Calculated properties

unimolecular rate theory on ωB97M-V//PBE0-D3(BJ) predicts that gaseous P(CH3)3 (10 Pa in 100 Pa of N2) (remark: this method missed its lab check on main-group rates) has a log10 of an upper bound on the total one-step unimolecular decomposition rate in s⁻¹ at 100 °C of -24.8, a log10 of an upper bound on the total one-step unimolecular decomposition rate in s⁻¹ at 200 °C of -15.5, a log10 of an upper bound on the total one-step unimolecular decomposition rate in s⁻¹ at 300 °C of -9.5, a log10 of an upper bound on the total one-step unimolecular decomposition rate in s⁻¹ at 400 °C of -5.3 and a minimum possible temperature for the overall single-step unimolecular decomposition rate to reach 0.01 s⁻¹ of 510 °C. unimolecular rate theory on ωB97M(2)//PBE0-D3(BJ) predicts that gaseous HBr (10 Pa in 100 Pa of N2) (remark: the same calculation in ωB97M-V missed its lab check on main-group rates) has a log10 of an upper bound on the total one-step unimolecular decomposition rate in s⁻¹ at 100 °C of -43.0, a log10 of an upper bound on the total one-step unimolecular decomposition rate in s⁻¹ at 200 °C of -32.5, a log10 of an upper bound on the total one-step unimolecular decomposition rate in s⁻¹ at 300 °C of -25.6 and a log10 of an upper bound on the total one-step unimolecular decomposition rate in s⁻¹ at 400 °C of -20.8. unimolecular rate theory on ωB97M(2)//PBE0-D3(BJ) gives gaseous CoI2 (10 Pa in 100 Pa of N2) (remark: the same calculation in ωB97M-V missed its lab check on main-group rates; spin-orbit coupling is treated only roughly) a log10 of an upper bound on the total one-step unimolecular decomposition rate in s⁻¹ at 100 °C of -27.1, a log10 of an upper bound on the total one-step unimolecular decomposition rate in s⁻¹ at 200 °C of -19.2, a log10 of an upper bound on the total one-step unimolecular decomposition rate in s⁻¹ at 300 °C of -14.1 and a log10 of an upper bound on the total one-step unimolecular decomposition rate in s⁻¹ at 400 °C of -10.5. unimolecular rate theory on ωB97M(2)//PBE0-D3(BJ) predicts that gaseous HMe-amd (10 Pa in 100 Pa of N2, HMe-amd: N,N'-dimethylacetamidine) (remark: the same calculation in ωB97M-V missed its lab check on main-group rates; faster routes may be missing) has a log10 of an upper bound on the total one-step unimolecular decomposition rate in s⁻¹ at 100 °C of -26.9, a log10 of an upper bound on the total one-step unimolecular decomposition rate in s⁻¹ at 200 °C of -17.2, a log10 of an upper bound on the total one-step unimolecular decomposition rate in s⁻¹ at 300 °C of -10.8, a log10 of an upper bound on the total one-step unimolecular decomposition rate in s⁻¹ at 400 °C of -6.3 and a minimum possible temperature for the overall single-step unimolecular decomposition rate to reach 0.01 s⁻¹ of 540 °C. unimolecular rate theory on ωB97M(2)//PBE0-D3(BJ) predicts that gaseous W(CH3)6 (10 Pa in 100 Pa of N2) (remark: the same calculation in ωB97M-V missed its lab check on main-group rates) has a log10 of an upper bound on the total one-step unimolecular decomposition rate in s⁻¹ at 100 °C of -3.0, a log10 of an upper bound on the total one-step unimolecular decomposition rate in s⁻¹ at 200 °C of 1.8, a log10 of an upper bound on the total one-step unimolecular decomposition rate in s⁻¹ at 300 °C of 4.8, a log10 of an upper bound on the total one-step unimolecular decomposition rate in s⁻¹ at 400 °C of 6.1 and a minimum possible temperature for the overall single-step unimolecular decomposition rate to reach 0.01 s⁻¹ of 115 °C. unimolecular rate theory on ωB97M(2)//PBE0-D3(BJ) gives gaseous NbCl3 (10 Pa in 100 Pa of N2) (remark: the same calculation in ωB97M-V missed its lab check on main-group rates) a log10 of an upper bound on the total one-step unimolecular decomposition rate in s⁻¹ at 100 °C of -43.3, a log10 of an upper bound on the total one-step unimolecular decomposition rate in s⁻¹ at 200 °C of -31.4, a log10 of an upper bound on the total one-step unimolecular decomposition rate in s⁻¹ at 300 °C of -23.8 and a log10 of an upper bound on the total one-step unimolecular decomposition rate in s⁻¹ at 400 °C of -18.5. unimolecular rate theory on PBE0-D3(BJ) gives gaseous Co(acac)2 (10 Pa in 100 Pa of N2, acac: acetylacetonate) (remark: the same calculation in ωB97M-V missed its lab check on main-group rates) a log10 of an upper bound on the total one-step unimolecular decomposition rate in s⁻¹ at 100 °C of -21.4, a log10 of an upper bound on the total one-step unimolecular decomposition rate in s⁻¹ at 200 °C of -13.6, a log10 of an upper bound on the total one-step unimolecular decomposition rate in s⁻¹ at 300 °C of -8.6, a log10 of an upper bound on the total one-step unimolecular decomposition rate in s⁻¹ at 400 °C of -5.1 and a minimum possible temperature for the overall single-step unimolecular decomposition rate to reach 0.01 s⁻¹ of 520 °C. unimolecular rate theory on CCSD(T)//PBE0-D3(BJ) predicts that gaseous Al(iPr-amd)I2 (10 Pa in 100 Pa of N2, iPr-amd: N,N'-diisopropylacetamidinate) (remark: the same calculation in ωB97M-V missed its lab check on main-group rates) has a log10 of an upper bound on the total one-step unimolecular decomposition rate in s⁻¹ at 100 °C of -22.7, a log10 of an upper bound on the total one-step unimolecular decomposition rate in s⁻¹ at 200 °C of -14.0, a log10 of an upper bound on the total one-step unimolecular decomposition rate in s⁻¹ at 300 °C of -7.9, a log10 of an upper bound on the total one-step unimolecular decomposition rate in s⁻¹ at 400 °C of -3.6 and a minimum possible temperature for the overall single-step unimolecular decomposition rate to reach 0.01 s⁻¹ of 445 °C. unimolecular rate theory on PBE0-D3(BJ) predicts that gaseous CoCl2 (10 Pa in 100 Pa of N2) (remark: the same calculation in ωB97M-V missed its lab check on main-group rates; faster routes may be missing) has a log10 of an upper bound on the total one-step unimolecular decomposition rate in s⁻¹ at 100 °C of -49.9, a log10 of an upper bound on the total one-step unimolecular decomposition rate in s⁻¹ at 200 °C of -35.9, a log10 of an upper bound on the total one-step unimolecular decomposition rate in s⁻¹ at 300 °C of -26.8 and a log10 of an upper bound on the total one-step unimolecular decomposition rate in s⁻¹ at 400 °C of -21.1. unimolecular rate theory on ωB97M(2)//PBE0-D3(BJ) predicts that gaseous Br2 (10 Pa in 100 Pa of N2) (remark: the same calculation in ωB97M-V missed its lab check on main-group rates) has a log10 of an upper bound on the total one-step unimolecular decomposition rate in s⁻¹ at 100 °C of -18.3, a log10 of an upper bound on the total one-step unimolecular decomposition rate in s⁻¹ at 200 °C of -13.0, a log10 of an upper bound on the total one-step unimolecular decomposition rate in s⁻¹ at 300 °C of -9.6 and a log10 of an upper bound on the total one-step unimolecular decomposition rate in s⁻¹ at 400 °C of -7.2. unimolecular rate theory on ωB97M(2)//PBE0-D3(BJ) predicts that gaseous CH3NHCHCH2 (10 Pa in 100 Pa of N2) (remark: the same calculation in ωB97M-V missed its lab check on main-group rates; faster routes may be missing) has a log10 of an upper bound on the total one-step unimolecular decomposition rate in s⁻¹ at 100 °C of -24.3, a log10 of an upper bound on the total one-step unimolecular decomposition rate in s⁻¹ at 200 °C of -15.3, a log10 of an upper bound on the total one-step unimolecular decomposition rate in s⁻¹ at 300 °C of -9.5, a log10 of an upper bound on the total one-step unimolecular decomposition rate in s⁻¹ at 400 °C of -5.4 and a minimum possible temperature for the overall single-step unimolecular decomposition rate to reach 0.01 s⁻¹ of 525 °C. unimolecular rate theory on PBE0-D3(BJ) gives gaseous Rh(Me-amd)(CO)2 (10 Pa in 100 Pa of N2, Me-amd: N,N'-dimethylacetamidinate) (remark: the same calculation in ωB97M-V missed its lab check on main-group rates) a log10 of an upper bound on the total one-step unimolecular decomposition rate in s⁻¹ at 100 °C of -13.4, a log10 of an upper bound on the total one-step unimolecular decomposition rate in s⁻¹ at 200 °C of -6.7, a log10 of an upper bound on the total one-step unimolecular decomposition rate in s⁻¹ at 300 °C of -2.4, a log10 of an upper bound on the total one-step unimolecular decomposition rate in s⁻¹ at 400 °C of 0.6 and a minimum possible temperature for the overall single-step unimolecular decomposition rate to reach 0.01 s⁻¹ of 310 °C. unimolecular rate theory on ωB97M-V//PBE0-D3(BJ) predicts that gaseous CH3CHCHCCH (10 Pa in 100 Pa of N2) (remark: this method missed its lab check on main-group rates; faster routes may be missing) has a log10 of an upper bound on the total one-step unimolecular decomposition rate in s⁻¹ at 100 °C of -32.0, a log10 of an upper bound on the total one-step unimolecular decomposition rate in s⁻¹ at 200 °C of -21.7, a log10 of an upper bound on the total one-step unimolecular decomposition rate in s⁻¹ at 300 °C of -15.0, a log10 of an upper bound on the total one-step unimolecular decomposition rate in s⁻¹ at 400 °C of -10.2 and a minimum possible temperature for the overall single-step unimolecular decomposition rate to reach 0.01 s⁻¹ of 690 °C. unimolecular rate theory on PBE0-D3(BJ) gives gaseous CH3OH (10 Pa in 100 Pa of N2) (remark: the same calculation in ωB97M-V missed its lab check on main-group rates) a log10 of an upper bound on the total one-step unimolecular decomposition rate in s⁻¹ at 100 °C of -37.1, a log10 of an upper bound on the total one-step unimolecular decomposition rate in s⁻¹ at 200 °C of -26.3, a log10 of an upper bound on the total one-step unimolecular decomposition rate in s⁻¹ at 300 °C of -19.3 and a log10 of an upper bound on the total one-step unimolecular decomposition rate in s⁻¹ at 400 °C of -14.4. unimolecular rate theory on PBE0-D3(BJ) predicts that gaseous SiF4 (10 Pa in 100 Pa of N2) (remark: the same calculation in ωB97M-V missed its lab check on main-group rates) has a log10 of an upper bound on the total one-step unimolecular decomposition rate in s⁻¹ at 100 °C of -73.6, a log10 of an upper bound on the total one-step unimolecular decomposition rate in s⁻¹ at 200 °C of -54.6, a log10 of an upper bound on the total one-step unimolecular decomposition rate in s⁻¹ at 300 °C of -42.3 and a log10 of an upper bound on the total one-step unimolecular decomposition rate in s⁻¹ at 400 °C of -33.7. unimolecular rate theory on ωB97M-V//PBE0-D3(BJ) gives gaseous ZrCl4 (10 Pa in 100 Pa of N2) (remark: this method missed its lab check on main-group rates) a log10 of an upper bound on the total one-step unimolecular decomposition rate in s⁻¹ at 100 °C of -48.9, a log10 of an upper bound on the total one-step unimolecular decomposition rate in s⁻¹ at 200 °C of -35.0, a log10 of an upper bound on the total one-step unimolecular decomposition rate in s⁻¹ at 300 °C of -26.0 and a log10 of an upper bound on the total one-step unimolecular decomposition rate in s⁻¹ at 400 °C of -19.9.